monoclinic hafnium oxide in #14, complex formed by an oxygen vacancy defect and a lanthanum-on-hafnium substitution, q = +2, S = 1/2, 3-fold coordinated O site with a mean Hf–O distance of 2.08 Å, approximate C1 symmetry / DD-PBE0 on HSE06 geometries / sum of Hf atomic spin populations -0.04 electrons / sum of La atomic spin populations 0.00 electrons / sum of O atomic spin populations 1.04 electrons
a-Si3N4 slab terminated by NH2 (4.3 nm⁻²) and NH (4.3 nm⁻²), reaction [C2H3O2]* + MoCl5 → Cl* + [C2H3O2]MoCl4 at a full inhibitor layer of acetic acid (bound by AcOH + NH2* → C2H3O2* + NH3; 4.3 per nm²), less one molecule per cell,, at a gas pressure of 10 Pa, in a 1.16 nm² simulation cell / transition-state theory on r2SCAN+rVV10 (remark: not checked against measurements; its edge-sharing tetrahedra may be unusually reactive; one patch of a glass that a learned potential made; the slab has a lower form; with estimated vibrations) / log10 of the frequency factor for reaction of the adsorbed molecule in s⁻¹ at 400 °C 13.2 / log10 of the surface reaction rate constant relative to the adsorbed state, k in s⁻¹, T = 400 °C -4.6
HfSi in Pnma, randomly placed Hf vacancies, 6.2 per 100 lattice sites, or 12% of the Hf sites / PBEsol / theoretical density 9.27 g/cm^3 / relative volume difference from the pristine crystal with the same number of sites (uncertain by 0.5 percentage points or more) -1.1 %
wurtzite AlN with Mg on 25% of the cation sites and Ta on 12.5% of the cation sites, (0001) film at -3% biaxial strain, one quasi-random Al30Mg12Ta6N48 cell / r2SCAN+rVV10 (remark: not checked against measurements) / static dielectric constant perpendicular to c at fixed strain 8.62 / κ33 (static, fixed strain) 10.30